DFT results

When the (11-20) surface of TiHfCN (R3m) (6.3 Å film) is calculated with PBEsol, the surface energy is 3.35 J/m².

When the (0001) surface of corundum-type In2O3 (R-3c) (4.9 Å film) is calculated with rev-vdW-DF2 (remark: doubtful: it includes the strain energy of another functional's geometry), the surface energy is 1.33 J/m².

When B1 PbS(001) surface (15.1 Å slab) is calculated with PBE, the surface energy is 0.19 J/m².

When NiCu₅(010) surface (C2/m) (3.8 Å slab) is calculated with LDA (remark: doubtful: it includes the strain energy of another functional's geometry), the surface energy is 2.16 J/m².

We ran PBEsol on IrO₂(001) surface (P4₂/mnm) (6.3 Å slab) and found that its surface energy is 2.59 J/m².

We ran AM05 on W₂CoNi(110) surface (Pmmm) (6.4 Å slab) (remark: doubtful: it includes the strain energy of another functional's geometry) and found that its surface energy is 3.21 J/m².

We ran r²SCAN on Re(0001) surface (P6₃/mmc) (4.5 Å slab) (remark: doubtful: it includes the strain energy of another functional's geometry) and found that its surface energy is 2.71 J/m².

When FeSi-type CoSi(001) surface (6.7 Å slab) is calculated with PBE, the surface energy is 1.90 J/m².

When GaAl₃PAs₃(112̄0) surface (R3m) (10.0 Å slab) is calculated with PET-MAD-S 1.6 (machine-learned potential), the surface energy is 0.83 J/m².

We ran PBE on AgBiSCl₂(100) surface (Cmcm) (6.0 Å slab) and found that its surface energy is 0.24 J/m².

We ran PET-MAD-S 1.6 (machine-learned potential) on a (100)-oriented surface of lautite (CuAsS) (11.3 Å slab) and found that its surface energy is 0.43 J/m².

When the (11-20) surface of AlBP2 (P3m1) (13.9 Å film) is calculated with PBE (remark: doubtful: it includes the strain energy of another functional's geometry), the surface energy is 0.40 J/m².

When K2NiF4-type Ba₂SnO₄(001) surface (19.9 Å slab) is calculated with revPBE (remark: doubtful: it includes the strain energy of another functional's geometry), the surface energy is 0.33 J/m².

We ran PBEsol on rock-salt LiCl(001) surface (Fm3̄m) (10.3 Å slab) and found that its surface energy is 0.17 J/m².

When NiAsSe(001) surface (P2₁3) (5.9 Å slab) is calculated with SevenNet-l3i5 (machine-learned potential), the surface energy is 0.43 J/m².

We ran PW91 on Sc₂GaN₃(001) surface (I4/mmm) (19.7 Å slab) (remark: doubtful: it includes the strain energy of another functional's geometry) and found that its surface energy is 0.87 J/m².